Compound & Functional & Remark & F-P bond length in the transition state (breaking bond) [Å] & net Bader charge of the adsorbate at the transition state [e] & Change in forward activation energy on including zero-point energy [eV] \\
\hline
*PF$_{2}$ → *PF + *F on the Al/Rh-terminated RhAl(110) facet & rev-vdW-DF2 & the saddle has no imaginary mode on a rigid slab & 2.68 & -1.02 & -0.04 \\